Within PBEsol on r²SCAN geometries, a Zr-for-Ru substitution in Ru-Al compound Ru2Al3 (I4/mmm, No. 139) (Δμi ≤ 0 and vacancy E_f ≥ 0 as the only bounds on the rich limits, no limits from other compounds) (remark: not checked against measurements) is found to have a solution energy (Ru-rich, Zr from bulk Zr) of 1.39 eV and a solution energy (Al-rich, Zr from bulk Zr) of -0.28 eV.
Within LAK on r²SCAN geometries, an H atom (neighbours Zn at 1.69 Å (which has 4 O), In at 1.91 Å (4 O); nearest O at 2.51 and 2.69 Å) at an O vacancy holding one H (charge -1; as H on metal; the missing O was bonded to 1 In, 1 Ga and 1 Zn; nearest metals In at 1.8 Å, Zn at 2.1 Å, Ga at 2.3 Å, In at 3.2 Å and In at 3.3 Å) in amorphous multicomponent oxide with In, Ga and Zn cations in a mole ratio of 2:3:1 (remark: such values missed their lab check, which had only other elements; a learned potential made the glass; it may ionize in a larger cell; metals trap two of the electrons, and in HSE06 such forms are almost never as stable as charge +1; includes a lasting rearrangement of the glass) is found to have a quadrupole coupling C_Q of ²H of 0.061 MHz and a field-gradient asymmetry η of 0.27.
Within r²SCAN, an O atom (bonded to 1 In and 2 Zn; 1.69 Å from the defect) at interstitial H (charge +1; as a hydroxyl; nearest metals Zn at 2.5 Å, Zn at 2.5 Å, In at 2.6 Å, Zn at 2.9 Å and Zn at 2.9 Å) in non-crystalline In-Zn oxide of metal composition In:Zn = 1:1 (remark: such values missed their lab check; a learned potential made the glass) is found to have a quadrupole coupling C_Q of ¹⁷O of 3.22 MHz and a field-gradient asymmetry η of 0.75.
the first intermediate in the aqueous cleavage of the Si-N bond of SiH(OH)2-NHSiH3 (a cluster model of silicon nitride) by HO2⁻ (keeping its O-O bond) (3 further explicit waters, etchant at 1 mol/L, associative path; at this point: adduct) was studied in ωB97M-V/SMD//B3LYP-D4, where its Si-N Wiberg bond order (bond to the leaving group) equals 0.70, its intrinsic atomic orbital charge on the central Si equals 1.57 e and its intrinsic atomic orbital charge on the leaving N equals -1.17 e.
Within rev-vdW-DF2, the band of the antisymmetric N-C stretch of CH3 bonded to N (mixed with the rock of CH3 bonded to N; the higher in wavenumber of 2 such; one mode per cell) at the reacting site after the step SiMe3(NMe2) → SiMe3* + NMe2* on bare W(110) (1.1 nm² cell) (remark: such values missed their lab check in r2SCAN+rVV10; the product may have lower forms) is found to have a harmonic wavenumber of 1071 cm-1.
Mg-Zr co-doped wurtzite AlN with 16.7% Mg and 16.7% Zr on the cation sites (film orientation (0001), biaxial strain 0%, one Al32Mg8Zr8N48 SQS, switching path: uniform, via layered hexagonal) was studied in HSE06 on r²SCAN+rVV10 geometries (remark: not checked against measurements), where its switching barrier equals 249.9 meV per formula unit.
Within r²SCAN+rVV10 on rev-vdW-DF2 geometries, an ordered monolayer of the thiol C7H8S (R-SH → RS* + H*, R = benzyl, H* on a surface anion) on bare monoclinic HfO2(001) (2.53 molecules per nm², 2 per cell) (remark: this kind of calculation missed its lab check; such changes were mostly too negative; the surface may rebuild to a lower form; includes a rearrangement of the surface) is found to have a change in work function on coating (the step in the vacuum level, with no band bending) of -0.58 eV.
Within r²SCAN+rVV10, a C atom (bonded to 3 H and S) of intact adsorbed MeSH on clean monoclinic ZrO2(-111) slab (θ = 0.75 nm⁻²) (remark: at best metastable, as a reacted form is lower) is found to have a bond length C-H of 1.09 Å, a bond length C-S of 1.81 Å and a height above the adsorbate-free surface's top heavy atom of 1.9 Å.